Simulation summary

According to G₀W₀@r2SCAN, before the exciton, CdV2O6 (cadmium vanadium oxide) in No. 60 has a one-shot GW bandgap before subtracting the exciton binding energy of 3.69 eV. At the G₀W₀@r2SCAN, before the exciton level, RbBaNbO4 in P212121 shows a one-shot GW bandgap before subtracting the exciton binding energy of 6.68 eV. At the G₀W₀@r2SCAN, before the exciton level, C28H26O4N8S14 in No. 2 shows a one-shot GW bandgap before subtracting the exciton binding energy of 3.24 eV. According to G₀W₀@r2SCAN, before the exciton, TlBaF5 (thallium barium fluoride) in No. 19 has a one-shot GW bandgap before subtracting the exciton binding energy of 5.59 eV. At the G₀W₀@r2SCAN, before the exciton level, C10N2SeF6 in P21 shows a one-shot GW bandgap before subtracting the exciton binding energy of 3.83 eV. According to G₀W₀@r2SCAN, before the exciton, Ag2GeS3 in Cmc21 has a one-shot GW bandgap before subtracting the exciton binding energy of 1.66 eV. According to G₀W₀@r2SCAN, before the exciton, Li2SiO3 in No. 36 has a one-shot GW bandgap before subtracting the exciton binding energy of 8.98 eV. According to G₀W₀@r2SCAN, before the exciton, CsTiF5 in Pnma has a one-shot GW bandgap before subtracting the exciton binding energy of 8.75 eV.